scalar-relativistic r²SCAN gives an isolated neutral La–Bi atom pair (lowest-lying state found, classical elastic scattering, repulsive part of the interaction, vs. relative kinetic energy) (remark: not checked against measurements) a momentum-transfer cross section (at 100 eV) of 6.68 Å², a momentum-transfer cross section (at 300 eV) of 4.21 Å², a momentum-transfer cross section (at 1000 eV) of 2.39 Å² and a momentum-transfer cross section (at 3000 eV) of 1.33 Å². rev-vdW-DF2//r²SCAN+rVV10 predicts that the reaction Hf(NEtMe)4 → C12H31HfN4* + H* (by C-H scission; Hf(NEtMe)4 = tetrakis(ethylmethylamido)hafnium) at a full inhibitor layer of acetylacetone (enol) (bound by Hacac → C5H7O2* + ½ H2; 2.7 per nm²) on clean Cu(111) (A = 1.48 nm² per cell) (remark: not checked against measurements; the inhibitors move aside, over an unknown barrier) has a transition-state energy (relative to the separated reactants) of 0.66 eV, an activation barrier (from the adsorbed state) of 1.57 eV and a shift of the transition-state energy by the inhibitor (inhibited less uninhibited surface, each at its best site) of 1.42 eV. B2GP-PLYP-D3(BJ)//ωB97X-D3(BJ) gives the gas-phase ion-pair formation e⁻ + SbCl2(NCO) → SbCl(NCO)⁺ + Cl⁻ + e⁻ (remark: not checked against measurements) a thermochemical threshold energy at 0 K of 7.94 eV. r²SCAN+rVV10 predicts that the ligand transfer F* + Si(CH3)4 → CH3* + SiF(CH3)3, which hands CH3 to a top Si atom (originally bonded to 3 O and 1 F) on amorphous SiO<sub>2</sub> (4.1 F nm⁻²) (surface area of 1.45 nm² per cell) (remark: one patch of a glass that a learned potential made) has a Bader charge of the reacting F atom at the transition state of -0.89 e and a Bader charge of the reacting C atom at the transition state of -0.86 e. r²SCAN+rVV10//rev-vdW-DF2 gives the reaction 3 Mo(PF3)6(g) + SiH4(g) → Mo3Si(s) + 18 PF3(g) + 2 H2(g) (remark: this method missed its lab check, putting depositions too far uphill) an electronic reaction energy of 11.56 eV, a reaction free energy with each gas at 1 bar (200 °C) of -2.13 eV, a reaction free energy with each gas at 1 bar (300 °C) of -4.70 eV and a reaction free energy with each gas at 1 bar (400 °C) of -7.23 eV. ωB97X-D3(BJ) predicts that the gas-phase conversion of SiH<sub>3</sub>N(CH<sub>3</sub>)<sub>2</sub> to SiH<sub>3</sub>I via protonolysis by HI with release of HN(CH<sub>3</sub>)<sub>2</sub> has a Si-I distance (new bond in the first product) of 2.42 Å, a Si-I Mayer bond order (new bond in the first product) of 1.14, a Hirshfeld charge on the Si in the first product of 0.28 e, a H-N distance (new bond in the second product) of 1.01 Å and a H-N Mayer bond order (new bond in the second product) of 0.98. binary-encounter-Bethe (BEB) theory on Hartree-Fock orbitals with an ωB97M-V threshold gives gaseous Ti(CF3)(OMe)3 (name: trimethoxo(trifluoromethyl)titanium) (remark: not checked against measurements; Hartree-Fock's electronic state may differ from DFT's) a total electron-impact ionization cross section at 100 eV of 19.3 Å², a total electron-impact ionization cross section at 200 eV of 16.8 Å², a total electron-impact ionization cross section at 500 eV of 10.6 Å² and a total electron-impact ionization cross section at 1000 eV of 6.65 Å². B2GP-PLYP-D3(BJ)//ωB97X-D3(BJ) gives the reaction V(OH)<sub>2</sub>(g) + e⁻ → V(OH)(g) + OH⁺(g) + 2e⁻ (remark: not checked against measurements) a thermochemical threshold energy at 0 K of 18.20 eV. optB88-vdW//r²SCAN+rVV10 predicts that the reaction Ru(EtCp)2 → Ru(EtCp)* + EtCp* (Ru(EtCp)2 = bis(ethylcyclopentadienyl)ruthenium) at a full inhibitor layer of (dimethylamino)trimethylsilane (bound by SiMe3(NMe2) → SiC5H14N* + ½ H2; 2.0 per nm²), less one molecule per cell, on clean Co(0001) (A = 1.47 nm² per cell) (remark: not checked against measurements) has a reaction energy (from the separated reactants to the adsorbed products) of -1.78 eV. r²SCAN ΔSCF on r²SCAN+rVV10 geometries predicts that a surface Al atom (bonded to 3 O, and to I of the adsorbate; 0.4 Å above the adsorbate-free surface's top heavy atom; one of 3 alike) beside reacted TiI4 (split into I3Ti (on Al and O) and I (on Al)) on clean α-Al<sub>2</sub>O<sub>3</sub>(0001) surface (adsorbed at an areal density of 0.73/nm²) (remark: its lab check passed, but had no case like this; other products may be lower) has a core-level Al 2p3/2 binding-energy shift (relative to the substrate's own line) of 0.29 eV, an initial-state part of the Al 2p3/2 shift (relative to the substrate's own line) of 0.37 eV and a final-state (screening) part of the Al 2p3/2 shift (relative to the substrate's own line) of -0.08 eV. BEEF-vdW on rescaled rev-vdW-DF2 geometries predicts that the NiSi(111) slab with one Nb atom substituted at the Si site 0.3 Å below its Ni/Si-terminated surface (lattice parameters b < a < c, Nb moves off the lattice site on relaxation) (remark: the same calculation in rev-vdW-DF2 missed its lab check on pure metals) has a substitution energy (Nb taken from solid Nb, Si returned to solid Si) of 0.93 eV and a segregation energy (from the like site 4.9 Å deep, negative if this site is favored) of -0.59 eV. r²SCAN+rVV10 on rescaled rev-vdW-DF2 geometries gives Ti in place of one Ni atom 0.7 Å below the Ni-terminated δ-Ni2Si(100) surface (axes b < a < c) (remark: the same calculation in rev-vdW-DF2 missed its lab check on pure metals; the clean slab may be magnetic; a host atom moved far off its site) a substitution energy (Ti taken from solid Ti, Ni returned to ferromagnetic solid Ni) of 0.51 eV. HSE06 (partly with r²SCAN force constants) + T-matrix and Boltzmann transport predicts that chlorine at the carbon position in 4H-SiC (4H structure, h site of the C sublattice, defect charge +3, 1 × 10^20 defects per cm³, scattering by free carriers omitted, mean over directions) (remark: the same calculation in r2SCAN missed its lab check on dopants that give free carriers; from a small supercell, whose images affect the defect strongly) has a lattice thermal conductivity at 300 K (with only the defect's mass change) of 350 W/(m K). PBEsol on r²SCAN+rVV10 geometries predicts that Er-doped rutile TiO<sub>2</sub> with 2 Er replacing Ti and 1 O vacancy per 8 formula units (stress-free orthorhombic cell (Imm2), most stable ordering examined, axes of the rutile prototype with a ≤ b) (remark: not checked against measurements) has a mean Born effective charge of Ti along a of 5.20 e, a mean Born effective charge of Ti along b of 5.20 e, a mean Born effective charge of Ti along c of 5.94 e, a mean Born effective charge of Er along a of 4.08 e, a mean Born effective charge of Er along b of 4.08 e and a mean Born effective charge of Er along c of 4.78 e. optB88-vdW//rev-vdW-DF2 predicts that the reaction MoF<sub>6</sub>* + Si* → MoF<sub>5</sub>* + SiF* on Mo(110) precovered with 10.7 Si per nm² (in-plane cell area 1.12 nm²) (remark: the same calculation in rev-vdW-DF2 missed its lab check on clean surfaces' barriers; the surface itself rearranges; only an estimate, as no saddle converged; the clean surface's value is doubtful; further bonds break past the saddle) has an energy of the transition state less that on the clean surface, both relative to the gas of 1.21 eV. scalar-relativistic MP2 gives an isolated neutral Na–Se atom pair (lowest potential curve found, separated-atom asymptote set to zero) (remark: not checked against measurements) an interaction energy (0.5 Å apart) of 763.5 eV, an interaction energy (0.6 Å apart) of 448.5 eV, an interaction energy (0.7 Å apart) of 264.6 eV, an interaction energy (0.8 Å apart) of 156.5 eV, an interaction energy (0.9 Å apart) of 95.28 eV and an interaction energy (1 Å apart) of 60.24 eV. rev-vdW-DF2 on r²SCAN+rVV10 geometries gives the reaction Si-H + HF → Si-F + H2 of one molecule with one Si-H bond in a-SiCN:H (39 at.% H, Si<sub>36</sub>N<sub>22</sub>C<sub>28</sub>H<sub>54</sub>) (one representative 1.47 Å bond, attacked Si coordinated by 1 H and 3 N, leaving H by 1 Si) (remark: not checked against measurements; the glass is a bond-switching model) an energy of the molecule beside the bond before it reacts (relative to the free gas and the empty glass) of -0.43 eV. ωB97M-V/C-PCM//B3LYP-D4 predicts that Si–F bond breaking by HF-assisted water attack on the Si(OSiH<sub>3</sub>)<sub>3</sub>–F cluster model of fluorinated SiO<sub>2</sub> in aqueous media (3 additional explicit H₂O, etchant at 1 mol L⁻¹, associative reaction path) (remark: this method missed its lab check) has a Gibbs energy of the reactant complex relative to the separated reactants (25 °C) of 37.5 kJ/mol, a Gibbs energy of the intermediate relative to the separated reactants (adduct, 25 °C) of 81.2 kJ/mol, a Gibbs energy of the second transition state relative to the separated reactants (Si-F breaks, 25 °C) of 94.4 kJ/mol and a Gibbs energy of the product complex relative to the separated reactants (25 °C) of 50.8 kJ/mol. r²SCAN+rVV10 predicts that the etch step *AlBr + HBr(g) → *AlBr-Br + H (on 1 N) (HBr splitting its H-Br bond; once the site has reacted with 1 HBr) on clean (10-10) facet of AlN (simulation cell of 0.93 nm²) (remark: other bonds change too; the product isn't quite the equation's) has a zero-point correction to the reaction energy (from the separated reactants to the product) of 0.15 eV. PBEsol on r²SCAN geometries predicts that vacancy-mediated migration of tungsten in Al<sub>3</sub>Sc in Pm-3m, cubic (substituting for Al, as a complex with a vacant Al site) (remark: the same calculation in r2SCAN missed its lab check) has an activation energy of diffusion at a fixed vacancy concentration of 2.05 eV. rev-vdW-DF2//r²SCAN+rVV10 predicts that the reaction Si2H6 → SiH3* + SiH3* (dissociative adsorption) on clean Ru(0001) (A = 1.01 nm² per surface cell) (remark: not checked against measurements; other bonds change too) has a reaction energy (from the separated reactants to the product) of -5.17 eV. r²SCAN+rVV10 predicts that Hf(NEtMe)4 adsorbed on Si(100)-(2×1), with one OH and one H on each dimer, and every OH on the same side of the row (coverage 0.42 × 10¹⁴ cm⁻², molecular state) (remark: at best metastable, as a reacted form is lower in r2SCAN+rVV10) has a shortest bond from adsorbate Hf to surface O of 2.55 Å, a shortest bond from adsorbate Hf to surface H of 2.35 Å, a shortest hydrogen bond (O-H···N, from the surface's H to the acceptor) of 1.65 Å, a largest change in Hf-N bond length on adsorption of 0.077 Å and a largest change in C-N bond length on adsorption of 0.016 Å. G0W0 from r²SCAN + r²SCAN relaxation energies predicts that Cu on Hf's site in HfO2 in Pca21 (remark: less sure for a partly filled d or f shell; the carriers may be the host's own; a charge may not be stable; the host's gap may be too narrow; not converged with the cell's size; not checked against measurements) has a transition level above valence band (+4/+3) of 0.12 eV. LAK + Boltzmann transport with a constant mean free path gives LaTe2 in Pma2 (r2SCAN structure, axes b < a < c) (remark: the same calculation in r2SCAN missed its lab check; without dispersion, so weakly bound layers or chains may lie too far apart; its Fermi surface is small, so slight doping could change this greatly; so anisotropic that a polycrystal's value can lie far from the mean) an apparent carrier density from the size of the mean Hall coefficient at 295 K of 0.0118 ×10²² cm⁻³ and a Hall mobility at 295 K per nm of mean free path of 8.20 cm²/(V s).